First-principles data

GaN, pair made of a gallium vacancy and a manganese substitutional on gallium, charge 0, spin 5/2, about Cs symmetry, nucleus: Ga with 4 N at 1.95 Å, 3.19 Å from the atom with the most spin, mean of 2 alike by r2SCAN on HSE06 geometries (remark: may be spin-contaminated; the isotropic part lacks core polarization; in a test radical the isotropic part was over 25% off the all-electron value) → ⁶⁹Ga isotropic hyperfine coupling 9.18 MHz, ⁶⁹Ga anisotropic hyperfine parameter b (A∥ = a + 2b) 0.60 MHz
monoclinic Ga2O3, rhenium substitutional on gallium, charge +3, spin 1/2, on the Ga site with 6 O at a mean 2.00 Å, about Cs symmetry, nucleus: Ga with 4 O at 1.80 to 1.99 Å, 3.44 Å from the atom with the most spin by DFT-HSE06 (remark: the isotropic part lacks core polarization) → ⁶⁹Ga isotropic hyperfine coupling 6.69 MHz, ⁶⁹Ga anisotropic hyperfine parameter b (A∥ = a + 2b) 0.37 MHz